compound, case, functional, remark, result
β-silicon carbide, "vacancy–aluminum defect pair (VC–AlSi), lowest-energy configuration for each charge state", r2SCAN, not checked against measurements, transition level ε(+/0) measured from the VBM 1.65 eV; linear pressure coefficient of ε(+1/0) − E_VBM -2 meV/GPa; pressure coefficient of the depth of the (+1/0) charge transition level below the conduction band edge -1 meV/GPa
α-cristobalite SiO₂(101) surface with 4.9 single silanol groups/nm², "reaction Si-O-H* + GaMe3 → Si-O-GaMe2* + CH4 (next cycle's ligand exchange; following O-H* + SiCl4 → O-SiCl3* + HCl and then O-SiCl3* + H2O → O-SiCl2(OH)* + HCl and then O-SiCl2(OH)* + H2O → O-SiCl(OH)2* + HCl and then O-SiCl(OH)2* + H2O → O-Si(OH)3* + HCl; the grafted Si is bonded to one O of the surface), 1.63 nm² surface cell", transition-state theory on r2SCAN+rVV10, this method missed its lab check on barriers, log10 of the gas-surface reaction rate per available site (s⁻¹) at a reactant partial pressure of 1 Torr and 100 °C 2.2; log10 of the gas-surface reaction rate per available site (s⁻¹) at a reactant partial pressure of 1 Torr and 200 °C 1.8; log10 of the gas-surface reaction rate per available site (s⁻¹) at a reactant partial pressure of 1 Torr and 300 °C 1.6; log10 of the gas-surface reaction rate per available site (s⁻¹) at a reactant partial pressure of 1 Torr and 400 °C 1.5; log10(k/s⁻¹) from the adsorbed state at 100 °C 4.1; log10(k/s⁻¹) from the adsorbed state at 200 °C 6.0
"Y-doped GaN (P63mc, 1.39% of Ga sites substituted, 6.1×10²⁰ cm⁻³)", "neutral dopants in a periodic supercell, lattice constants fixed at the undoped r2SCAN values, 3m site symmetry", r2SCAN, not checked against measurements, mean nearest-neighbour distance of yttrium 2.180 Å; minimum nearest-neighbour distance of Y 2.174 Å; d_max(Y–NN) 2.198 Å; off-centre displacement of yttrium 0.06 Å; mean undoped-host bond length at the substitution site 1.948 Å
"PtSSe-on-HfS₂ bilayer, AbC AbC stacked, with the PtSSe layer ordered Se-Pt-S upward", "sites labeled bottom to top, uppercase for anions and lowercase for cations, strained to the same lattice parameter", rev-vdW-DF2, not checked against measurements; sensitive to the choice of valence shells, interlayer spacing d (between the facing atomic planes) 2.960 Å